DFT results

## TaNi₆Zn (space group P4/mmm, no. 123), neutral tantalum monovacancy, cell size N_atoms = 32
WC results
DOS near EF (about ±0.4 eV): 1.127 states/eV per atom
spin polarization around the Fermi energy: -20.54 %
cell spin magnetic moment: 4.025 μB
maximum atom-resolved spin moment: 0.271 μB

## Hf₂Ti₃Rh (space group R-3m, no. 166), neutral rhodium monovacancy, cell size N_atoms = 24
DFT (r2SCAN) results
DOS near EF (about ±0.4 eV): 1.276 states/eV per atom

## Sr₂Pd₄CuGe₃ (space group P-4m2, no. 115), neutral palladium monovacancy (site 2 of 3), cell size N_atoms = 30
HSEsol results
DOS near EF (about ±0.4 eV): 0.430 states/eV per atom

## CoPtSn₈ (space group C222, no. 21)
WC results
DOS near EF (about ±0.4 eV): 0.460 states/eV per atom

## V2CS2 (space group P-3m1)
HSE06+D3(BJ) results
DOS near EF (about ±0.4 eV): 0.261 states/eV per atom

## RhZn₂Al₆ (space group P31m, no. 157), neutral antisite zinc on the aluminum sublattice (13-fold site), cell size N_atoms = 27
HISS results
DOS near EF (about ±0.4 eV): 0.283 states/eV per atom

## ZrNi₆Ge₆ (space group P-31m, no. 162), neutral antisite zirconium on the germanium sublattice (site 1 of 3), cell size N_atoms = 39
hybrid DFT (HSE06) results
DOS near EF (about ±0.4 eV): 0.419 states/eV per atom

## Cu₃Sn (space group P6₃/mmc, no. 194), aluminum substituting for copper, 1/18 substitution
r2SCAN+SOC results
DOS near EF (about ±0.4 eV): 0.232 states/eV per atom

## Hf₅C₃Sn₂ (space group P-1, no. 2), neutral antisite tin on the hafnium sublattice (site 2 of 3), cell size N_atoms = 30
DFT (r2SCAN) results
DOS near EF (about ±0.4 eV): 0.293 states/eV per atom

## PdMoP2 (space group P63/mmc), neutral Pd-on-Mo antisite, 32-atom cell
MS0 results
DOS near EF (about ±0.4 eV): 0.356 states/eV per atom

## A15 Mo₃Ir, strontium substituting for iridium, 1/8 substitution
vdW-DF2 results
DOS near EF (about ±0.4 eV): 1.117 states/eV per atom

## Co₂CuSi₂ (space group P4/mbm, no. 127), rhodium substituting for cobalt, 1/12 substitution
HISS results
DOS near EF (about ±0.4 eV): 0.185 states/eV per atom

## Ca2Au4AgGa3 (space group P-4m2), neutral Ga interstitial, 30-atom cell
DFT (r2SCAN) results
DOS near EF (about ±0.4 eV): 0.367 states/eV per atom

## Pt₈Te (space group I4/mmm, no. 139), neutral platinum monovacancy (next to 11 Pt and 1 Te), cell size N_atoms = 27
TM results
DOS near EF (about ±0.4 eV): 0.935 states/eV per atom

## Mo3ReS4Se4 (space group P3m1), Te substituting for Se (site 3 of 4), 1 in 12
DFT-LDA results
DOS near EF (about ±0.4 eV): 0.372 states/eV per atom

## Mg₂RhSn (space group P6₃/mmc, no. 194), gold substituting for rhodium, 1/8 substitution
DFT (PBEsol) results
DOS near EF (about ±0.4 eV): 0.313 states/eV per atom

## AgTaSe₃ (space group Cmcm, no. 63)
DFT-LDA results
DOS near EF (about ±0.4 eV): 0.126 states/eV per atom

## Ni3In (space group P63/mmc), Au substituting for Ni, 1 in 18
vdW-DF-C09 results
DOS near EF (about ±0.4 eV): 1.234 states/eV per atom
maximum atom-resolved spin moment: 0.116 μB

## BaIr2BAs (space group I4mm), Ge substituting for As, 1 in 5
DFT (r2SCAN) results
DOS near EF (about ±0.4 eV): 0.351 states/eV per atom

## SrMg₂Rh₂ (space group I4/mmm, no. 139), calcium substituting for magnesium, 25% Ca-doped
HSE12s results
DOS near EF (about ±0.4 eV): 0.316 states/eV per atom

## Ba₂Au₃Sn₄Ge (space group P-4m2, no. 115), neutral barium monovacancy, cell size N_atoms = 30
DFT (r2SCAN) results
DOS near EF (about ±0.4 eV): 0.399 states/eV per atom

## Mo3Zn (space group Pm-3n)
optB88-vdW results
DOS near EF (about ±0.4 eV): 0.734 states/eV per atom

## LaIr2SnGe (space group Cmme)
DFT (PBEsol) results
DOS near EF (about ±0.4 eV): 0.583 states/eV per atom

## Ni₇GaAs₂ (space group I4/mmm, no. 139), aluminum substituting for arsenic, 1/10 substitution
DFT (PBEsol) results
DOS near EF (about ±0.4 eV): 0.590 states/eV per atom

## BaMg₆Ag₂ (space group P4/mmm, no. 123)
DFT (PBEsol) results
DOS near EF (about ±0.4 eV): 0.497 states/eV per atom

## MgZr₃Ti₂ (space group P4/mmm, no. 123), indium substituting for magnesium, 1/4 substitution
optB88-vdW results
DOS near EF (about ±0.4 eV): 1.170 states/eV per atom

## TiNb₂Mo₅ (space group I4/mmm, no. 139), hafnium substituting for titanium, 1/4 substitution
DFT (r2SCAN) results
DOS near EF (about ±0.4 eV): 0.759 states/eV per atom

## C15 NbCo₂ (space group Fd-3m, no. 227), titanium substituting for cobalt, 1/16 substitution
rSCAN results
remark: doubtful: the average over energy may be far from the value at the Fermi level itself, and can even change the other way
DOS near EF (about ±0.4 eV): 1.382 states/eV per atom

## RuCo₂PtAl₄ (space group Cmmm, no. 65), neutral antisite aluminum on the ruthenium sublattice, cell size N_atoms = 32
DFT (PBEsol) results
DOS near EF (about ±0.4 eV): 0.395 states/eV per atom
spin polarization around the Fermi energy: 4.53 %
cell spin magnetic moment: 2.683 μB
maximum atom-resolved spin moment: 0.403 μB

## Pt₃TeSe₃S₂ (space group Cm, no. 8)
r2SCAN+D3(BJ) results
DOS near EF (about ±0.4 eV): 0.198 states/eV per atom
excess enthalpy over a mechanical mixture of Cm Pt₃TeS₅ and Cm Pt₃TeSe₅: 7.498 meV per atom

## Fe₃Ga (space group Pm-3n, no. 223), neutral gallium monovacancy, cell size N_atoms = 32
r2SCAN+rVV10 results
DOS near EF (about ±0.4 eV): 0.638 states/eV per atom
spin polarization around the Fermi energy: -43.36 %
cell spin magnetic moment: 61.76 μB
maximum atom-resolved spin moment: 2.792 μB

## LaAgZn₂ (space group Fm-3m, no. 225)
DFT-LDA results
DOS near EF (about ±0.4 eV): 0.444 states/eV per atom